Computed values

At the ωB97M-V/SMD//B3LYP-D4 level, transition state no. 3 in the aqueous HF$_{2}$⁻ reaction that cleaves the homonuclear Si-Si bond of Si(SiH$_{3}$)(OH)$_{2}$-SiH$_{3}$, a silicon cluster model (2 further explicit waters, etchant at 1 mol/L, associative path; at this point: 3 H transfers) shows an IAO charge on the central Si atom of 1.57 e and a net atomic charge of the leaving Si from IAO population analysis of -0.10 e. At the DFT-HSE06 level, an In$_\text{Si}$-Te$_\text{Si}$ pair in c-silicon (charge 0, spin 1/2, about C3v symmetry, nucleus: Si with 4 Si at 2.36 Å, 4.27 Å from the atom with the most spin, mean of 3 alike) (remark: the cell is far too small for this state) shows a local spin population from Voronoi analysis of 0.003 electrons and a s contribution to the site's PAW-sphere spin magnetisation of 0.001 electrons. At the harmonic transition-state theory on r2SCAN+rVV10//rev-vdW-DF2 level, the surface reaction SiCl$_{3}$CH$_{3}$(a) → CH$_{3}$(a) + SiCl$_{3}$(a) on NiSi(010) terminated by both Ni and Si atoms (cell with b < a < c) (remark: the same calculation in rev-vdW-DF2 missed its lab check on barriers; a lower path, on which other bonds change too, may exist; only an estimate, as no saddle converged) shows a log10(k$_{f}$/s⁻¹) at 200 °C of -4.7, a log10(k$_{f}$/s⁻¹) at 300 °C of -1.7, a log10(k$_{f}$/s⁻¹) at 400 °C of 0.4, a log10(k$_{rev}$/s⁻¹) at 300 °C, per site at unit coverages of -11.0 and a log₁₀ of the surface reaction probability per collision from the gas phase at 300 °C of -13.8. At the LC-ωPBE-D3(BJ)/SMD//B3LYP-D4 with no outer waters level, the aqueous conversion of [Sn(C6H5O2)(H2O)2]⁺ (distorted seesaw, singlet, ligand bound by 1 phenolic O and 1 phenolic OH, protonated at coordinated phenolic O) to [Sn(C6H5O2)(H2O)]⁺ (trigonal pyramidal, singlet, ligand bound by 1 phenolic O and 1 phenolic OH, protonated at coordinated phenolic O) (balanced by liquid water; ligand, in any protonation state: catecholate) (remark: not checked against measurements) shows a standard Gibbs energy change (ΔG°, 25 °C) of 8.4 kJ mol⁻¹.